Calculated properties

According to PBEsol on HSE06 geometries, interstitial Pt in diamond cubic Si in Fd-3m (charge +1, spin 1/2, about C2h symmetry, nucleus: Si with 4 Si at 2.36 to 2.37 Å, 5.96 Å from the atom with the most spin, mean of 4 alike) (remark: probably depends on the cell's size; the isotropic part lacks core polarization) has a Si-29 contact hyperfine constant of -2.53 MHz and a ²⁹Si anisotropic hyperfine parameter b (with A∥ = a + 2b) of -1.70 MHz.
At the HSE06 level, a pair made of a Si-site vacancy and P incorporated on the Si sublattice in 4H-SiC in No. 186 (4H polytype, charge 0, spin 3/2, on the hexagonal site of Si and the quasi-cubic site of Si, about Cs symmetry, nucleus: Si with 4 C at 1.83 to 1.91 Å, 1.83 Å from the atom with the most spin) (remark: the isotropic part lacks core polarization) shows a Si-29 contact hyperfine constant of 10.1 MHz and a ²⁹Si anisotropic hyperfine parameter b (with A∥ = a + 2b) of -0.20 MHz.